Calculated properties

| formula | space group | case | theory | remark | result | measured |
|---|---|---|---|---|---|---|
| CoMnNi6 | P4/mmm, tetragonal | under biaxial strain of -1.6% in the (001) plane | PET-OMat-S (machine-learned potential) | - | volume 11 Å³/atom | - |
| shandite-type Ni3S2Tl2 | - | under biaxial strain of +1.5% in the (10-10) plane | PBEsol | - | lattice constant c 13.91 Å; density 9.138 g/cm³; mean distance to the nearest neighbour 2.319 Å; shortest distance from Tl to its first shell of neighbours 2.690 Å; longest distance from Tl to its first shell of neighbours 2.807 Å; strain normal to the (10-10) plane -1.444 % | - |
| InN2Sc | R-3m, rhombohedral | - | PBEsol | - | hole mass (harmonic mean over directions) 0.403 m_e; shear modulus (Hill average) 110.1 GPa; Young's modulus (Hill average) 278.3 GPa; elastic constant C11 384.5 GPa; elastic constant C12 114.2 GPa | - |
| MnTe6Zn5 | P3m1, trigonal | - | PBE | - | lattice constant a 4.381 Å; lattice constant c 21.64 Å; density 5.298 g/cm³; mean distance to the nearest neighbour 2.687 Å | - |
| r-BN | R3m, rhombohedral | - | rVV10 | - | lattice constant a 2.516 Å; density 2.285 g/cm³; mean distance to the nearest neighbour 1.453 Å | a = 2.504, c = 10.01 Å (rhombohedral, hexagonal axes), density = 2.25 g/cm³ (rhombohedral) |
| TaS2 | - | sheet | PET-OMat-S (machine-learned potential) | - | lowest optical phonon at the zone centre (negative if imaginary) 228.5 cm⁻¹ | - |
| MoSe8W3 | Pmm2, orthorhombic | +3% uniaxial deformation along [010] | PBE+D3(BJ) | - | hole mass (harmonic mean over directions) 0.996 m_e; energy relative to the unstrained cell 2.862 meV/atom; uniaxial stress, positive in tension 1.511 GPa | - |
| Al2C3Zr5 | R-3m, rhombohedral | under biaxial strain of -0.5% in the (0001) plane | PET-MAD-S 1.6 (machine-learned potential) | - | volume 16 Å³/atom | - |
| AlGaO3 | Cm, monoclinic | - | PBE | - | volume 10 Å³/atom | - |
| MgO2Zn | P3m1, trigonal | under 5 GPa pressure | PBEsol | - | static dielectric constant 7 | - |
| CuGaN2Rb | P-4m2, tetragonal | - | PET-MAD-S 1.6 (machine-learned potential) | - | formation energy 0.1 eV/atom | - |
| SrCaTiSnO6 | Pmm2 | - | RPBE | doubtful | mean electron effective mass 1.76 m_e | - |